First-principles data

r2SCAN gives Zr3Rh2Cu (space group Cmmm) a shear modulus of 38.6 GPa, a Young's modulus of 107 GPa, a Poisson ratio of 0.39, a density of 8.57 g/cm³, a hydrostatic bulk modulus of 158 GPa and a universal anisotropy index of 0.28.
r2SCAN+U+rVV10 predicts that CoSb2S2O4F12 (space group P-1) has a shear modulus of 7.6 GPa, a Young's modulus of 20.0 GPa, a Poisson ratio of 0.31, a density of 3.57 g/cm³, a hydrostatic bulk modulus of 15.8 GPa and a universal anisotropy index of 2.1.
r2SCAN predicts that HfZrCu2Sn4 (space group P4mm) has a shear modulus of 45.5 GPa, a Young's modulus of 119 GPa, a Poisson ratio of 0.31, a density of 9.09 g/cm³, a hydrostatic bulk modulus of 103 GPa and a universal anisotropy index of 0.23.
r2SCAN predicts that BaRh2(SeO3)4 (space group P2/c) has a shear modulus of 29.0 GPa, a Young's modulus of 75.1 GPa, a Poisson ratio of 0.30, a density of 5.12 g/cm³, a hydrostatic bulk modulus of 59.6 GPa and a universal anisotropy index of 0.61.
r2SCAN predicts that Mg4RuIrGe2 (space group P-6m2) has a shear modulus of 56.1 GPa, a Young's modulus of 143 GPa, a Poisson ratio of 0.27, a density of 6.40 g/cm³, a hydrostatic bulk modulus of 95.3 GPa and a universal anisotropy index of 0.33.
r2SCAN gives V2Fe3Si (space group P6_3/mmc) a shear modulus of 112 GPa, a Young's modulus of 270 GPa, a Poisson ratio of 0.21, a density of 6.81 g/cm³, a hydrostatic bulk modulus of 156 GPa and a universal anisotropy index of 0.47.
r2SCAN gives PtGeSe (space group Pca2_1) a shear modulus of 77.2 GPa, a Young's modulus of 194 GPa, a Poisson ratio of 0.26, a density of 10.3 g/cm³, a hydrostatic bulk modulus of 134 GPa and a universal anisotropy index of 0.26. Experiment gives it a density of 10.52 g/cm³ (orthorhombic, X-ray density).
r2SCAN predicts that KPrPdO3 (space group C2/m) has a shear modulus of 45.6 GPa, a Young's modulus of 115 GPa, a Poisson ratio of 0.26, a density of 5.85 g/cm³, a hydrostatic bulk modulus of 69.6 GPa and a universal anisotropy index of 1.8.
r2SCAN gives Pd5Cu4Au (space group P4/mmm) a shear modulus of 45.5 GPa, a Young's modulus of 125 GPa, a Poisson ratio of 0.38, a density of 11.8 g/cm³, a hydrostatic bulk modulus of 172 GPa and a universal anisotropy index of 5.3.
r2SCAN predicts that Er6Zn23Ge (space group Fm-3m) has a shear modulus of 46.8 GPa, a Young's modulus of 119 GPa, a Poisson ratio of 0.27, a density of 8.55 g/cm³, a hydrostatic bulk modulus of 88.0 GPa and a universal anisotropy index of 0.35.
r2SCAN predicts that Ca6Co(CN2)2N3 (space group P2_12_12) has a shear modulus of 30.4 GPa, a Young's modulus of 78.5 GPa, a Poisson ratio of 0.29, a density of 2.98 g/cm³, a hydrostatic bulk modulus of 59.6 GPa and a universal anisotropy index of 1.3.
r2SCAN predicts that DyCuW2O8 (space group P-1) has a shear modulus of 50.4 GPa, a Young's modulus of 129 GPa, a Poisson ratio of 0.28, a density of 7.78 g/cm³, a hydrostatic bulk modulus of 86.7 GPa and a universal anisotropy index of 1.4.
r2SCAN gives Rh3Sb (space group Pm-3m) a shear modulus of 113 GPa, a Young's modulus of 291 GPa, a Poisson ratio of 0.29, a density of 11.8 g/cm³, a hydrostatic bulk modulus of 227 GPa and a universal anisotropy index of 0.13.
r2SCAN gives AgGa5Al2 (space group P1) a shear modulus of 22.1 GPa, a Young's modulus of 59.9 GPa, a Poisson ratio of 0.36, a density of 5.99 g/cm³, a hydrostatic bulk modulus of 67.7 GPa and a universal anisotropy index of 0.40.
r2SCAN gives Rh2(SeO3)3 (space group P6_3/m) a shear modulus of 23.2 GPa, a Young's modulus of 58.5 GPa, a Poisson ratio of 0.26, a density of 4.88 g/cm³, a hydrostatic bulk modulus of 38.8 GPa and a universal anisotropy index of 0.87.
r2SCAN gives Ta2Nb3W3 (space group Immm) a shear modulus of 69.0 GPa, a Young's modulus of 188 GPa, a Poisson ratio of 0.36, a density of 14.4 g/cm³, a hydrostatic bulk modulus of 226 GPa and a universal anisotropy index of 0.40.